When Fe$_2$Pt (I4$_1$/amd, no. 141) is calculated with r²SCAN, the D$_{calc}$ is 12.69 g/cm^3, the energy above the lowest-energy combination of other phases is 34 meV/atom, the E$_{coh}$ per atom is 5.22 eV/atom and the total DOS at the Fermi energy is 0.64 per eV per atom.

We ran r²SCAN on TbOsB$_2$ (Pnma, no. 62) and found that its D$_{calc}$ is 12.31 g/cm^3, its energy above the lowest-energy combination of other phases is -7 meV/atom and its total DOS at the Fermi energy is 0.38 per eV per atom.

When Bi$_4$MnFe$_3$O$_{12}$ (P1, no. 1) is calculated with r2SCAN+U, the D$_{calc}$ is 7.73 g/cm^3 and the energy above the lowest-energy combination of other phases is 24 meV/atom.

We ran r²SCAN on Sc$_3$Ir$_4$Zn (Im$\bar{3}$m, no. 229) and found that its D$_{calc}$ is 12.81 g/cm^3, its energy above the lowest-energy combination of other phases is 14 meV/atom, its E$_{coh}$ per atom is 6.16 eV/atom and its total DOS at the Fermi energy is 0.32 per eV per atom.

When Ca$_2$PtSi$_2$ (Immm, no. 71) is calculated with r²SCAN, the D$_{calc}$ is 5.45 g/cm^3, the energy above the lowest-energy combination of other phases is 45 meV/atom, the E$_{coh}$ per atom is 4.68 eV/atom and the total DOS at the Fermi energy is 0.42 per eV per atom.

When FeZrSbO$_6$ (P4$_2$nm, no. 102) is calculated with r2SCAN+U, the D$_{calc}$ is 5.74 g/cm^3 and the energy above the lowest-energy combination of other phases is 38 meV/atom.

We ran r²SCAN on KTaOCl$_4$ (C2, no. 5) and found that its D$_{calc}$ is 3.61 g/cm^3, its energy above the lowest-energy combination of other phases is 1 meV/atom and its E$_{coh}$ per atom is 4.53 eV/atom.

When vaesite (NiS$_2$) is calculated with r²SCAN, the D$_{calc}$ is 4.42 g/cm^3 and the E$_{coh}$ per atom is 3.95 eV/atom. Measurements on NiS2 (Pa-3) find a density of 4.45 g/cm³ (vaesite, pyrite type, X-ray density from cell).

We ran r²SCAN on CaMg$_2$As$_2$ (P$\bar{3}$m1, no. 164) and found that its D$_{calc}$ is 3.40 g/cm^3, its energy above the lowest-energy combination of other phases is -107 meV/atom and its E$_{coh}$ per atom is 3.39 eV/atom. Measurements on it find a density of 3.4 g/cm³ (Al2CaSi2 type, X-ray density).

When Fe2NiB (Pnma) is calculated with r²SCAN, the D$_{calc}$ is 7.70 g/cm^3, the energy above the lowest-energy combination of other phases is 72 meV/atom, the E$_{coh}$ per atom is 5.19 eV/atom and the total DOS at the Fermi energy is 0.50 per eV per atom.

When B3 BeS is calculated with r²SCAN, the D$_{calc}$ is 2.36 g/cm^3 and the E$_{coh}$ per atom is 4.60 eV/atom. Experimentally, BeS (F-43m) has a density of 2.36 g/cm³ (ZnS type) and a cohesive energy of 200.8 kcal/mol (zincblende).

When Rh$_4$Zn$_3$As (Im$\bar{3}$m, no. 229) is calculated with r2SCAN+rVV10, the D$_{calc}$ is 10.69 g/cm^3, the energy above the lowest-energy combination of other phases is 28 meV/atom, the E$_{coh}$ per atom is 4.41 eV/atom and the total DOS at the Fermi energy is 0.23 per eV per atom.

When PrAu2Al (Pnma) is calculated with r²SCAN, the D$_{calc}$ is 11.04 g/cm^3, the energy above the lowest-energy combination of other phases is 54 meV/atom and the total DOS at the Fermi energy is 0.54 per eV per atom.

When CuTiF6 (P-1) is calculated with r2SCAN+U+rVV10, the D$_{calc}$ is 3.90 g/cm^3 and the energy above the lowest-energy combination of other phases is -22 meV/atom.

When Ti$_2$NbZn (F$\bar{4}$3m, no. 216) is calculated with r²SCAN, the D$_{calc}$ is 6.31 g/cm^3, the energy above the lowest-energy combination of other phases is 180 meV/atom, the E$_{coh}$ per atom is 4.27 eV/atom and the total DOS at the Fermi energy is 0.95 per eV per atom.

When Ti$_2$Cr$_3$Pt$_3$ (Pmmm, no. 47) is calculated with r²SCAN, the D$_{calc}$ is 11.73 g/cm^3, the energy above the lowest-energy combination of other phases is 46 meV/atom, the E$_{coh}$ per atom is 5.20 eV/atom and the total DOS at the Fermi energy is 0.40 per eV per atom.

We ran r2SCAN+rVV10 on Pb$_2$Ti$_3$O$_8$ (C2/m, no. 12) and found that its D$_{calc}$ is 6.43 g/cm^3, its energy above the lowest-energy combination of other phases is 39 meV/atom and its E$_{coh}$ per atom is 6.09 eV/atom.

We ran r²SCAN on La3Mg4Sn4 (Immm) (no spin) and found that its D$_{calc}$ is 5.39 g/cm^3, its E$_{coh}$ per atom is 3.51 eV/atom and its total DOS at the Fermi energy is 0.534 per eV per atom.

When LaCo2Ga (Pmma) is calculated with r²SCAN, the D$_{calc}$ is 7.40 g/cm^3, the energy above the lowest-energy combination of other phases is 55 meV/atom, the E$_{coh}$ per atom is 4.35 eV/atom and the total DOS at the Fermi energy is 0.82 per eV per atom.

We ran r²SCAN on Lu3Os4Si13 (Pm-3n) and found that its D$_{calc}$ is 8.27 g/cm^3, its energy above the lowest-energy combination of other phases is 113 meV/atom, its E$_{coh}$ per atom is 5.74 eV/atom and its total DOS at the Fermi energy is 0.25 per eV per atom.

We ran LAK on Li$_4$Sr$_3$P$_4$ (Immm, no. 71) and found that its D$_{calc}$ is 3.10 g/cm^3 and its energy above the lowest-energy combination of other phases is -3 meV/atom.

When HfZrN (Pmn2$_1$, no. 31) is calculated with r²SCAN, the D$_{calc}$ is 9.99 g/cm^3, the energy above the lowest-energy combination of other phases is 3 meV/atom, the E$_{coh}$ per atom is 6.98 eV/atom and the total DOS at the Fermi energy is 0.42 per eV per atom.

When GdB (R$\bar{3}$m, no. 166) is calculated with r²SCAN, the D$_{calc}$ is 7.95 g/cm^3, the energy above the lowest-energy combination of other phases is 51 meV/atom, the E$_{coh}$ per atom is 5.48 eV/atom and the total DOS at the Fermi energy is 0.34 per eV per atom.

When Mn$_7$GeN$_2$ (P4/mmm, no. 123) is calculated with r²SCAN, the D$_{calc}$ is 6.37 g/cm^3, the energy above the lowest-energy combination of other phases is 20 meV/atom, the E$_{coh}$ per atom is 3.94 eV/atom and the total DOS at the Fermi energy is 0.50 per eV per atom.